DFT results

Compound, Case, Theory, Remark, NQCC C_Q for Ga-71 [MHz]
non-crystalline InGaZnO₄ formed by cooling at 270 kelvin per picosecond, "Ga atom (bonded to 4 O; 2.58 Å from the defect) at interstitial H (charge +1; as a hydroxyl; nearest metals Ga at 2.4 Å, Zn at 2.6 Å, Ga at 2.6 Å, In at 2.7 Å and In at 2.7 Å)", LAK on r2SCAN geometries, such values missed their lab check; a learned potential made the glass, 19.4